DFT results

| compound | symmetry | case | functional | remark | result |
|---|---|---|---|---|---|
| Ga1 Mn5 | #65 | - | GGA-PBEsol | - | net magnetic moment 0.6 μB/atom |
| NiAs-type IrSn | - | external pressure of 1.5 GPa | r²SCAN | - | density of states within about 0.2 eV of the Fermi level 0.359 states/eV per atom; mean Fermi velocity 8.469 10⁵ m/s |
| Cd1 Pb1 S3 Sn1 | #156 | +1.5% biaxial strain parallel to (0001) | MS2 | - | volume 24 Å³/atom |
| B1 Li1 O4 Ti1 | #82 | - | GGA-PBEsol | doubtful | hole mass (harmonic mean over directions) 4.231 m_e |
| NaZn2AlSe3S | Cm | - | MACE-MPA-0 (machine-learned potential) | - | volume 24 Å³/atom |
| Li2SnI6 | R-3 | - | LDA | - | bulk modulus 21 GPa |
| ZrRhNiCu | Pmmm | +4.5% uniaxial strain along [001] | SG4 | - | density of states within about 0.2 eV of the Fermi level 0.201 states/eV per atom; mean Fermi velocity 3.940 10⁵ m/s; energy relative to the unstrained cell 15.18 meV/atom; uniaxial stress, positive in tension 8.208 GPa |
| TiNbAl4 | Amm2 | - | LDA | - | formation energy -0.4 eV/atom |
| MoPt2-type VNi2 | - | +1% uniaxial deformation along [001] | HSE | - | lowest optical phonon at the zone centre (negative if imaginary) 185.9 cm⁻¹ |
| Mg1 Mn1 Si1 | #129 | - | GGA-PBEsol | - | volume 15 Å³/atom |
| Pd2 Si4 Ta1 V1 | #123 | - | GGA-PBEsol | - | volume 14 Å³/atom |
| Au2 In1 Pd1 Sn2 | #160 | - | r²SCAN | - | volume 23 Å³/atom |